heavily doped ZnTe (F-43m) with 3.12% substitution of Zn by Cu ([Cu] = 5.6×10²⁰ cm⁻³), periodic array of neutral dopants, at the undoped r2SCAN+rVV10 lattice, no spin-orbit coupling | TASK on r2SCAN geometries (remark: the same calculation in HSE06 missed its lab check) | theoretical shift in bandgap energy from the undoped to the doped crystal (host-like band edges) -0.131 eV
NaCl-type AlN with 25% Be and 25% Sn substitution on the cation sublattice, stress-free, one quasi-random Al24Be12Sn12N48 cell | r2SCAN+rVV10 (remark: this method missed its lab check) | energy above the wurtzite phase 442.0 meV per formula unit
adsorbed ScCl₃ on Sc–Si-terminated ScSi(010) (lattice constants ordered c < a < b) | detailed balance with unit sticking on optB88-vdW//rev-vdW-DF2 (remark: the same calculation in rev-vdW-DF2 missed its lab check on binding energies) | lg(k_des/s⁻¹) at T = 200 °C -25.5 | lg(k_des/s⁻¹) at T = 300 °C -18.1 | lg(k_des/s⁻¹) at T = 400 °C -12.8
amorphous Ga-Zn oxide (Ga:Zn = 5:1), O atom (neighbours Ga at 1.87 Å (which has 4 O), Ga at 1.92 Å (4 O), Ga at 1.92 Å (4 O); 2.08 Å from the defect) at an O vacancy (charge +2; the missing O was bonded to 4 Ga; nearest metals Ga at 2.0 Å, Ga at 2.1 Å, Ga at 2.3 Å, Ga at 2.4 Å and Ga at 3.6 Å) | LAK on r2SCAN geometries (remark: such values missed their lab check; a learned potential made the glass) | ¹⁷O NMR quadrupolar coupling parameter C_Q 7.04 MHz | asymmetry parameter η of the electric field gradient tensor 0.18
dimer-reconstructed Si(100)-(2×1) surface with each dimer atom capped by one Cl, etch step Cl(g) → Cl (on its neighbour Si), with the surface's Si-Si parted (the first reaction of Cl• near the C-Si back bond of (*Si)2CCl2; once the site has reacted with 1 Cl2; C in place of the reacting Si atom), 1.18 nm² cell | r2SCAN+rVV10 (remark: a structure isn't fully relaxed; includes the strain of a crowded layer; its electronic state is in doubt; the etchant has already bound at the start; the saddle may be that of another motion) | zero-point correction to the activation barrier (from an intermediate) -0.03 eV
heavily doped InSb (F-43m) with 6.25% substitution of In by Be ([Be] = 9.0×10²⁰ cm⁻³), periodic array of neutral dopants, at the undoped r2SCAN+rVV10 lattice, no spin-orbit coupling | DFT (r2SCAN) (remark: not checked against measurements) | Fermi level position below the valence band maximum of the undoped host at the same hole concentration with a jellium background 0.305 eV
reaction ScCp3* → ScCp2* + (Cp)* on Al/Sc-terminated Al3Sc(111) precovered with 2.5 (Cp) per nm², 2.03 nm² cell | RPBE//rev-vdW-DF2 (remark: any barrier to entering the layer is left out; only an estimate, as no saddle converged) | ETS − E(gas-phase reactant) 1.65 eV
a-InZnO (In:Zn = 5:1), O atom (bonded to 4 In; 3.61 Å from the defect) at an O vacancy (charge +2; the missing O was bonded to 4 In; nearest metals In at 2.1 Å, In at 2.4 Å, In at 2.6 Å, In at 3.1 Å and In at 3.1 Å) | DFT (r2SCAN) (remark: such values missed their lab check; a learned potential made the glass) | ¹⁷O NMR quadrupolar coupling parameter C_Q -2.84 MHz | asymmetry parameter η of the electric field gradient tensor 0.87
interstitial H near the interface of SiO2 on 4H-SiC(1-100), 1.8 Å into the amorphous SiO2 from interface 2, bonded to 1 O at charge +1, bonded to 1 C at charge -1 | hybrid DFT (HSE06) (remark: one site in one model; the H stays a proton, with its electrons on the stack's own atoms; not converged with the cell's size; its depth differs with its charge; this method missed its lab check; includes rebonding) | ε_vert(0 → -1) − E_VBM of 4H-SiC 2.52 eV | E(q = -1, geometry of q = 0) − E(q = -1, relaxed geometry) 1.57 eV | ΔQ (0/-1) 6.0 amu^½ Å
amorphous In-Ga-Zn oxide (In:Ga:Zn = 4:1:1), Zn atom (bonded to 5 O at 1.92 to 2.28 Å), defect-free, quenched sample 6 | DFT (r2SCAN) (remark: such values missed their lab check; a learned potential made the glass) | C_Q (e²qQ/h) of ⁶⁷Zn -24.6 MHz | asymmetry parameter η of the electric field gradient tensor 0.51
GeCl₂ + GeH₃ → GeCl + GeH₃Cl (abstraction, gas phase) | ωB97M-V on a saddle from the learned potential OrbMol-v2 (remark: not checked against measurements; DFT didn't confirm this saddle) | E_elec(TS) − E_elec(separated reactants) on the doublet surface -7.1 kJ/mol
thermal ALD of Pt on Pt(111) from Pt(MeCp)(CH3)3, then HCHO, doses: 10 Pa for 2 s then 100 Pa for 10 s, with 5 s purges | a mean-field microkinetic model on rev-vdW-DF2 (worse than guessing on published processes) (remark: this model missed its lab check; the model has no sink for the precursor's carbon, so any that stays limits growth; no growth of Pt, with solid C favoured; that may be false, as this functional puts deposition too far uphill) | net growth per cycle (GPC) of Pt at 100 °C 0.038 atoms/nm² | net growth per cycle (GPC) of Pt at 200 °C 0.00 atoms/nm² | net growth per cycle (GPC) of Pt at 300 °C 0.00 atoms/nm² | net growth per cycle (GPC) of Pt at 400 °C 0.00 atoms/nm²
As_Ga near the HfO₂/GaAs(110) interface, 1.1 Å into the GaAs from interface 2, the lower (110) face of GaAs against HfO2, at a site bonded to 3 As + 1 O | hybrid DFT (HSE06) (remark: one site in one model; the defect moves or rebonds away from this site) | total spin magnetization in charge state -3 1 μB | shortest bond length of the As atom, to As, charge state -3 2.418 Å | Q(As) from IAO analysis, charge state -3 0.01 e | maximum Hirshfeld spin moment on a single atom (As), charge state -3 0.45 μB
aqueous reaction Si(NH₂)(OH)₂-NH₂ + F⁻ + NH₄⁺ (Si–N cleavage, silicon nitride cluster model), 3 further explicit waters, etchant at 1 mol/L, its parts already together, associative path | PBE0-D3(BJ)/SMD//B3LYP-D4 (remark: this method missed its lab check) | G_rel of the reactant complex (RC) at 25 °C, with the infinitely separated reactants set to zero 13.5 kJ/mol | Gibbs free energy of the first transition state (Si-F bond formation) relative to the separated reactants at 25 °C 40.3 kJ/mol | ΔG(INT1, adduct) at 25 °C relative to separated reactants 26.6 kJ/mol | G_rel of intermediate 2 (adduct, 25 °C, reference: reactants at infinite separation) -17.7 kJ/mol | free energy at 25 °C of the third activated complex (cleavage of the Si-N bond) with the separated reactants taken as zero 7.9 kJ/mol | relative free energy of the product complex (PC) at 25 °C, with the sum of the isolated reactants set to zero -50.2 kJ/mol
H₂SO₅-driven aqueous oxidation of Si-H in the Si(OSiH₃)(SiH₃)₂-H model cluster of native silicon oxide, 3 further explicit waters, etchant at 1 mol/L, its parts already together, one-step oxidation | ωB97M-V/SMD//B3LYP-D4 (remark: this method missed its lab check) | relative electronic energy of the pre-reactive complex (separated reactants set to zero) -26.6 kJ/mol | electronic energy of the transition state relative to the separated reactants (Si-O forms, H-O forms, Si-H breaks, O-O breaks and H transfer) 88.5 kJ/mol | product complex (PC) electronic energy relative to infinitely separated reactants -489.1 kJ/mol
bare Ge(100) in the p(2×2) buckled-dimer reconstruction, Al atom (bonded to 2 C and Cl, and to Ge of the surface) of intact adsorbed AlMe2Cl, coverage 0.78 per nm² | r2SCAN on r2SCAN+rVV10 geometries (remark: at best metastable, as a reacted form is lower) | Bader charge on Al in the ground state 2.20 e | Bader charge on Al in the core-hole state, including the charge of the hole 1.83 e | increase in the adsorbate's Bader electron population with the core hole (an overestimate of the charge transfer) 0.77
amorphous Ga-Zn oxide (Ga:Zn = 2:1), O atom (neighbours Ga at 1.89 Å (which has 4 O), Zn at 1.91 Å (3 O), Ga at 2.03 Å (3 O); 2.69 Å from the defect) at an O vacancy (charge 0; the missing O was bonded to 2 Ga and 1 Zn; nearest metals Ga at 1.5 Å, Ga at 1.7 Å, Zn at 2.6 Å, Zn at 3.2 Å and Ga at 3.6 Å), 1 eV broadening, energy scale calibrated to ZnO's measured peak | r2SCAN with a full core hole (remark: such values missed their lab check; a learned potential made the glass) | photon energy at which the O K-edge absorption cross section first reaches 0.25 Mb 532.05 eV | absorption-weighted mean photon energy ⟨E⟩ at the O K edge from 528 to 548 eV 538.44 eV | X-ray absorption peak energy Ep (O K edge, 1st of 3 peaks) 533.2 eV | position of the 2nd of 3 oxygen K-edge absorption peaks 536.6 eV | O K-edge photoabsorption peak location (no. 3 of 3) 542.0 eV
cubic Sc₂O₃ (Ia3̄), N(O)–N(O) center, charge +3, C1 symmetry, atom: the other of the defect's two N, with 1 N and 3 Sc as neighbours | DFT (r2SCAN) | on-site IFC along the stiffest principal axis (rest of the lattice fixed) 94.3 eV/Å² | on-site force constant along the intermediate principal axis (all other atoms fixed) 8.96 eV/Å² | on-site force constant along the softest direction (all other atoms fixed) 2.30 eV/Å²
GaN, Al(Ga)–Mg(Ga) center, charge -1, atom: Al with 4 N at 1.85 to 1.91 Å, part of the defect | PBEsol ΔSCF on r2SCAN geometries (remark: such values missed their lab check, which had only other elements) | Al 2p BE shift referenced to the aluminum-on-gallium defect with charge 0 -0.51 eV
V_Si-3H complex near the Si₃N₄/Si(001) interface, 3.8 Å into the Si from interface 1 | DFT (r2SCAN) (remark: one site in one model; the defect moves or rebonds away from this site; includes a wider rearrangement of the stack; its rebonding leaves an atom further out short of a bond; not checked against measurements) | binding energy (positive if bound) relative to 3 separate atoms of interstitial H 8.5 Å into the Si (Fermi level at mid-gap of Si) 5.96 eV
a-InZnO (In:Zn = 1:5), O atom (neighbours Zn at 1.93 Å (which has 4 O), Zn at 1.95 Å (4 O), Zn at 1.99 Å (4 O), Zn at 2.04 Å (3 O); 2.34 Å from the defect) at an O vacancy holding one H (charge -1; as H on metal; the missing O was bonded to 1 In and 3 Zn; nearest metals Zn at 1.6 Å, Zn at 1.9 Å, In at 2.1 Å, Zn at 2.5 Å and Zn at 3.1 Å) | r2SCAN ΔSCF (remark: not checked against measurements; a learned potential made the glass; it may ionize in a larger cell; metals trap two of the electrons, and in HSE06 such forms are almost never as stable as charge +1; without the cell's charged background, about 0.2 eV higher per unit of positive charge) | EB(O 1s) − ⟨EB(O 1s, defect-free film)⟩ -0.03 eV
TaSi₂ (P6₂22), point defect Oᵢ, under 1 bar each of H2O and H2, if no compound forms | DFT (r2SCAN) (remark: not checked against measurements) | log10 of the oxygen solubility (atoms per host atom) at 100 °C -32.3 | log10 of the oxygen solubility (atoms per host atom) at 400 °C -18.8 | log10 of the oxygen solubility (atoms per host atom) at 800 °C -12.4
O₃ adsorbed on low-cristobalite SiO₂(101) with a surface NH₂ density of 4.9 nm⁻², coverage 0.61 per nm², intact | r2SCAN+rVV10 (remark: the surface is metastable, as it has a lower form; at best metastable, as a reacted form is lower in r2SCAN+rVV10) | net QTAIM charge of the adsorbate -0.18 e | vacuum level shift upon adsorption 0.25 eV
InN (101̄0) surface, otherwise clean, reaction H2(g) + Cl* → H* + HCl(g) (exchange with a surface group; the molecule's H atom bonds to the surface group's Cl atom, and the rest of the molecule stays on the surface) at a surface In atom, a neighbouring N bears H, 1.61 nm² cell | transition-state theory on rev-vdW-DF2//r2SCAN+rVV10 (remark: not checked against measurements; the products lie above the transition state; the saddle may be that of another motion) | lg(r/s⁻¹) per free surface site, gas → TS, 1 Torr, 400 °C -3.8 | lg(r/s⁻¹) per free surface site, gas → TS, 1 Torr, 550 °C -2.4 | lg(r/s⁻¹) per free surface site, gas → TS, 1 Torr, 700 °C -1.4